Computed values

substitutional Al on the Hf site paired with one oxygen vacancy at the head-to-tail 90° (011) domain wall in Pca2₁ HfO2, a twin that exchanges b and c, by the operation (a,c,b), charge +1, defect at (0.5, 0, 0.5) and (0.25, -0.25, 0.75) of the non-polar parent's cell, 3-fold O site, one defect per 74 Å² of wall, wall moving with oxygen staying in its cation tetrahedron by HSE06 on r2SCAN+rVV10 geometries (remark: not checked against measurements; the periodic cell distorts the wall's potential step; the wall slides freely from some places; only estimated from the clean wall's barrier; uncorrected for its images' field, which can attract the wall) => largest overall uphill energy for the domain wall to get past the defect, easier of the two directions 0.479 eV, overall energy barrier for the domain wall to pass the defect, harder direction 1.406 eV
bare RuAl(110), ordered monolayer of the amine C4H11N (R-NH2 → RNH2*, R = butyl), 3.99 molecules per nm², 1 per cell by optB88-vdW on rev-vdW-DF2 geometries (remark: not checked against measurements; r2SCAN+rVV10's magnetism here may be an artefact; noisy by about 0.05 eV) => work function of the bare surface 4.92 eV
Ga3AlP4 (space group P-43m), Na on Ga's site, an ordered alloy, with the pure elements as reservoirs by rev-vdW-DF2 with HSE06 band edges (remark: not checked against measurements) => E_form (E_F at midgap) 2.38 eV, lowest-formation-energy charge state at midgap -2 e
vacancy on the Si site near the interface of HfO2/SiO2 on Si0.75Ge0.25(001) pseudomorphic to Si, interface 4, lower (001) surface of Si0.75Ge0.25 adjoining SiO2: site 4.5 Å within Si0.75Ge0.25, bonded to 1 Ge + 3 Si by hybrid DFT (HSE06) (remark: one site in one model; one charge is only metastable; includes a wider rearrangement of the stack; not converged with the cell's size; this method missed its lab check) => vertical charge transition level above the Si0.75Ge0.25 VBM (charge +2 → +1) -0.19 eV, lattice relaxation energy following the vertical +2 → +1 transition 0.16 eV, configuration-coordinate difference ΔQ between the +2 and +1 charge states 2.2 amu^½ Å
acid-assisted hydrolytic rupture of the Si–F bond in Si(SiH3)3–F (a cluster mimicking halogen-etched silicon) by the H3O⁺ ion in aqueous media, reactants plus 6 explicit H2O, etchant conc. 1 M, direct non-adduct route by LC-ωPBE-D3(BJ)/SMD//B3LYP-D4 (remark: this method missed its lab check; probably too high, as the hydronium must stay beside the bond) => Δ‡G at 25 °C (greatest increase from the reactants or any preceding local minimum) 54.3 kJ/mol, log10 of the Eyring rate constant per bond (s⁻¹) at 25 °C and 1 M etchant 3.3
gas-phase formation of TaH3Cl2 and HCl from TaH2Cl3 and H2 by protonolysis by ωB97X-D3(BJ) => Ta–H internuclear separation for the new bond in the first-listed product 1.73 angstrom, Mayer bond order (MBO) of the newly formed Ta–H bond in the first product 0.95, q_Hirshfeld(Ta) in product 1 0.52 e, H–Cl internuclear separation for the new bond in the second-listed product 1.28 angstrom, Mayer bond order (MBO) of the newly formed H–Cl bond in the second product 0.99
atomic Cl adsorbed on Si-terminated C54-TiSi2(111) precovered with 1.7 C6H6 per nm², 1.82 nm² cell by rev-vdW-DF2 (remark: this method missed its lab check on clean surfaces) => adsorption energy, with more negative values meaning stronger binding -3.38 eV
HfO2 (polar orthorhombic Pca2₁) doped with Ca on 6.25% of the cation sublattice and charge-balanced by vacancies on 3.12% of O sites, (111) thin film, in-plane biaxial strain 0%, one Hf30Ca2O62 quasirandom supercell, homogeneous ferroelectric switching along the Pbcm path in which O²⁻ penetrates the cation planes by DFT (LDA) (remark: the same calculation in r2SCAN+rVV10 missed its lab check; real films switch at far lower fields) => intrinsic E_c from the steepest slope of the path (forward) 20.9 MV/cm, ideal coercive field from the steepest point of the switching energy profile, backward 20.0 MV/cm
zinc oxide (ZnO), pair made of Li on the Zn site and Cu on the Zn site, charge -1, spin 1/2, about Cs symmetry, nucleus: Zn with 4 O at 1.94 to 1.99 Å, 3.13 Å from the atom with the most spin, mean of 2 alike by r2SCAN on HSE06 geometries (remark: the isotropic part lacks core polarization) => isotropic hyperfine coupling constant of ⁶⁷Zn -4.74 MHz, axial component (A∥ − A_iso)/2 of the ⁶⁷Zn hyperfine tensor -0.61 MHz
(111) face of silicon in which each topmost atom carries one CH3, surface Si atom (bonded to C and 2 Si, and to O of the adsorbate; 1.6 Å below the adsorbate-free surface's top heavy atom) beside reacted RuO4 (split into HORu (with H from the slab, on C) and 3 × O (on Si)), adsorbed at an areal density of 0.87/nm² by HSE06 ΔSCF on r2SCAN+rVV10 geometries (remark: its lab check passed, but had no case like this; other products may be lower) => Si 2p3/2 BE (vs. E_vac of the adsorbate-free surface, one-point calibration to experiment) 104.23 eV, Si 2p3/2 core-level shift with respect to the substrate line 1.08 eV
interstitial B at the Σ5 (310)[001] symmetric tilt grain boundary in CsCl-type NiAl, 1 B per 0.52 nm² of GB, tension ⊥ GB, 0 K, fixed lateral cell, 112-site bicrystal, min. lateral size 5.7 Å, GB–GB distance 13 Å by DFT-PBEsol (remark: not checked against measurements; too small to tell from the scatter between runs) => change in ideal tensile strength relative to the clean grain boundary 3.6 %
Y in place of Ti at the head-to-tail 90° domain wall on (101) in tetragonal PbTiO3, charge -1, defect at (0.5, 0.5, 0.5) of the non-polar parent's cell, one defect per 89 Å² of wall by r2SCAN on r2SCAN+rVV10 geometries (remark: not checked against measurements; a lower bound) => domain-wall propagation barrier in the absence of the defect, at equal wall area 0.047 eV
the gas-phase protolysis VCl4 + CH3OH → V(CH3O)Cl3 + HCl by CCSD(T)//ωB97X-D3(BJ) (remark: the same calculation in ωB97M-V missed its lab check on activation energies; its basis overbinds saddles with such heavy atoms, so the barrier is probably too low) => Δ‡H at 298 K (doublet PES, referenced to separated reactants) 17.9 kJ/mol
TMS-functionalized α-cristobalite SiO2(101) with 2.4 O-TMS and 2.4 OH per nm², C atom (in a molecule with no bond to the surface; bonded to 3 H and C; one of 6 alike) of intact adsorbed W(NtBu)2(NMe2)2, adsorbed at an areal density of 0.61/nm² by r2SCAN ΔSCF on r2SCAN+rVV10 geometries (remark: not checked against measurements; one of several forms of this termination) => core-level C 1s binding-energy shift (relative to C bonded to 3 H and C in gaseous W(NtBu)2(NMe2)2) -0.63 eV, initial-state part of the C 1s shift (relative to C bonded to 3 H and C in gaseous W(NtBu)2(NMe2)2) -0.11 eV, final-state (screening) part of the C 1s shift (relative to C bonded to 3 H and C in gaseous W(NtBu)2(NMe2)2) -0.52 eV
Rh(CH2CHCH2)3* + O* → Rh(CH2CHCH2)2* + CH2CH(CH2)O* on Rh(211) predosed to 7.9 O per nm², periodic surface cell of 1.78 square nanometres by harmonic transition-state theory on optB88-vdW//rev-vdW-DF2 (remark: the same calculation in rev-vdW-DF2 missed its lab check on clean surfaces' barriers; the layer rearranges into a higher form than its reference, and a lower one may exist; the barrier may be far too high, as the path may not begin at the reactant's lowest pose; the surface itself rearranges; only an estimate, as no saddle converged; may be too fast, as any rise to the separated fragments isn't counted) => lg(k_f/s⁻¹) at 200 °C, site-normalised, unit coverages -9.9, lg(k_f/s⁻¹) at 300 °C, site-normalised, unit coverages -5.7, lg(k_f/s⁻¹) at 400 °C, site-normalised, unit coverages -2.7
amorphous InGaZnO_x (In/Ga/Zn molar ratio 4/1/1), In atom (with a share of the trapped electrons; neighbours O at 2.10, 2.13 and 2.14 Å; nearest metal In at 2.74 Å; 3.69 Å from the defect) at interstitial H (charge -1; as a hydroxyl; nearest metals Zn at 2.5 Å, In at 2.5 Å, In at 2.7 Å, In at 2.8 Å and In at 3.0 Å) by LAK on r2SCAN geometries (remark: such values missed their lab check, which had only other elements; a learned potential made the glass; metals trap two of the electrons, and in HSE06 such forms are almost never as stable as charge +1; includes a lasting rearrangement of the glass) => indium-115 quadrupolar coupling C_Q -316 MHz, asymmetry parameter of the nuclear quadrupole interaction 0.70
second transition state in the aqueous oxidation of the Si-Si bond of SiH(OSiH3)2-SiH3 (a cluster model of silicon's native oxide) by peracetic acid with HF, 3 further explicit waters, etchant at 1 mol/L, its parts already together, multistep oxidation; at this point: Si-O forms, Si-Si breaks, O-O breaks and H transfer by ωB97M-V/SMD//B3LYP-D4 => WBI(Si–Si_leaving) 0.72, intrinsic atomic orbital (IAO) charge on the Si center 1.27 e, charge of the departing Si atom in the intrinsic atomic orbital basis 0.34 e
V_O near the Al2O3/GaAs(001) interface (Ga-terminated GaAs), 4.7 Å into the amorphous Al2O3 from interface 2, the lower cation-terminated (001) face of GaAs against Al2O3, at a site bonded to 4 Al by hybrid DFT (HSE06) (remark: one site in one model; includes a wider rearrangement of the stack; not converged with the cell's size; a lower structure may be missing; this method missed its lab check) => Fermi level position above the GaAs VBM where the stable charge state changes between +2 and 0 1.25 eV, thermodynamic transition level (+2/0), energy below the conduction band edge of GaAs 0.00 eV, trap energy E_T − E_V for the +2/0 transition, with respect to the a-Al2O3 valence band 3.98 eV, energy from the +2/0 transition level up to the amorphous Al2O3 CBM 1.45 eV
Hf0.5Zr0.5O2 (Pca2₁), film orientation (101), -2% biaxial strain, single quasi-random Hf16Zr16O64 supercell, lowest unconstrained path located for switching 32 formula units by DFT-PBEsol (remark: not checked against measurements) => activation barrier for ferroelectric switching 29.5 meV per formula unit
monoclinic hafnium oxide (space group P2_1/c), pair made of W on the Hf site and S on the O site, charge -1, spin 3/2, on the O site with 3 Hf at a mean 2.08 Å, about C1 symmetry, nucleus: S with 1 W at 2.29 Å and 2 Hf at 2.40 to 2.49 Å, part of the defect, 2.29 Å from the atom with the most spin by hybrid DFT (HSE06) => ³³S nuclear quadrupole coupling constant -4.49 MHz, nuclear quadrupole coupling asymmetry η 0.43, Voronoi spin population of the atom 0.079 electrons, N_s↑ − N_s↓ in the atom's PAW sphere -0.003 electrons, p-orbital spin population in the atom's PAW sphere -0.013 electrons, integrated d spin density inside the atomic PAW sphere 0.023 electrons
gas-phase formation of Si(OCH3)3(SCH3) and CH3OH from Si(OCH3)4 and CH3SH by protonolysis by PBE0-D3(BJ)//ωB97X-D3(BJ) (remark: the same calculation in ωB97M-V missed its lab check on activation energies) => enthalpy of activation at 298 K (singlet pathway, from separated reactants) 114.1 kJ/mol
macedonite (lead titanate), Pd interstitial by hybrid DFT (HSE06) (remark: a lower state may be missing; a further charge may be stable; a charge may not be stable; this method missed its lab check) => most positive stable charge state 2 e
V2AlC (space group P63/mmc), Ag on C's site by RPBE on r2SCAN geometries (remark: not checked against measurements) => Ag impurity formation energy, referenced to bulk Ag and diamond 7.68 eV
amorphous In-Ga-Zn oxide (In:Ga:Zn = 1:4:1), Zn atom (bonded to 4 O; 3.50 Å from the defect) at interstitial H (charge +1; as a hydroxyl; nearest metals Ga at 2.3 Å, Ga at 2.4 Å, Ga at 2.7 Å, Ga at 3.0 Å and Ga at 3.0 Å) by LAK on r2SCAN geometries (remark: such values missed their lab check; a learned potential made the glass) => ⁶⁷Zn quadrupolar coupling constant C_Q -21.2 MHz
amorphous InGaZnO_x (In/Ga/Zn molar ratio 1/3/2), Ga atom (bonded to 4 O at 1.80 to 1.89 Å), defect-free, melt-quenched sample 6 by DFT (r2SCAN) (remark: such values missed their lab check; a learned potential made the glass) => ⁷¹Ga C_Q -16.9 MHz, asymmetry parameter of the nuclear quadrupole interaction 0.82
a-GaZnO (Ga:Zn = 1:5), O atom (bonded to 1 Ga and 2 Zn; 1.74 Å from the defect) at interstitial H (charge -1; as a hydroxyl; nearest metals Zn at 2.3 Å, Zn at 2.3 Å, Zn at 2.4 Å, Zn at 2.6 Å and Zn at 2.9 Å) by DFT (r2SCAN) (remark: not checked against measurements; a learned potential made the glass; it may ionize in a larger cell; metals trap two of the electrons, and in HSE06 such forms are almost never as stable as charge +1; includes a lasting rearrangement of the glass; without the cell's charged background, about 0.2 eV higher per unit of positive charge; with the core hole its sign may differ) => O 1s XPS binding energy shift (initial-state approximation) referenced to the mean of all O sites in the defect-free film 0.00 eV, initial-state O 1s core-level shift (CLS) from the same atom's binding energy in the pristine structure 0.63 eV
amorphous InGaZnO_x (In/Ga/Zn molar ratio 1/2/1), O atom (bonded to 2 In, 1 Ga and 1 Zn; 3.45 Å from the defect) at interstitial H (charge +1; as a hydroxyl; nearest metals Ga at 2.4 Å, Zn at 2.6 Å, Ga at 2.7 Å, Ga at 3.3 Å and In at 3.4 Å) by HSE06 on r2SCAN geometries (remark: such values missed their lab check; a learned potential made the glass) => ¹⁷O quadrupolar coupling constant C_Q 4.97 MHz
polar orthorhombic (Pca21) ZrO2 with uncompensated vacancies on 3.12% of the O sites, clamped to the polar phase's (001) plane at -2% biaxial strain, in its own lowest orientation, Zr32O62 cell by DFT-PBEsol (remark: not checked against measurements) => ΔE vs. polar Pca21 film -19.2 meV per formula unit
Al8Mo3 (space group C2/m), pair made of an Al-site vacancy and the C interstitial, V_Al(4i) whose nearest Al neighbor lies at 2.65 Å, β = 101° by PBEsol + defect scattering theory (remark: not checked against measurements; only the initial slope, as a whole at.% may add far less; may not be converged with the cell's size) => orientationally averaged specific residual resistivity (dilute limit) 1960 μΩ cm per at.%
bare TiN(100), C atom (in C10H24N3W; bonded to 3 H and C; one of 6 alike) of the adsorbed product of the step W(NtBu)2(NMe2)2 → W(NtBu)2(NMe2)* + NMe2*, coverage 0.86 per nm² by r2SCAN ΔSCF on r2SCAN+rVV10 geometries (remark: not checked against measurements; the product may have lower forms) => initial-state part of the C 1s shift (relative to C bonded to 3 H and C in gaseous W(NtBu)2(NMe2)2, after adding the adsorbate-free surface's work function) -0.06 eV
a-InZnO (In:Zn = 2:1), Zn atom (bonded to 5 O at 1.95 to 2.32 Å), defect-free, melt-quenched sample 7 by HSE06 on r2SCAN geometries (remark: such values missed their lab check; a learned potential made the glass) => ⁶⁷Zn quadrupolar coupling constant C_Q -10.6 MHz
bixbyite indium oxide (space group Ia-3), Mo on the In site, charge +2, spin 1/2, on the In site with 6 O at a mean 2.19 Å, about C2 symmetry, nucleus: In with 6 O at 2.14 to 2.42 Å, 3.43 Å from the atom with the most spin, mean of 2 alike by r2SCAN on HSE06 geometries => quadrupolar coupling constant C_Q of ¹¹⁵In 205 MHz, Voronoi spin population of the atom 0.003 electrons